First-principles data

Q: What does r²SCAN give for the ScCo6Ge4(10-11) surface (space group #187) (Co termination above 3 Ge and, on the other side, Sc termination above Co and Ge)?
A: The surface energy averaged over both terminations is 1.81 J m⁻² and the average of the principal surface stresses (mean of both faces, tension positive) is 1.0 N/m.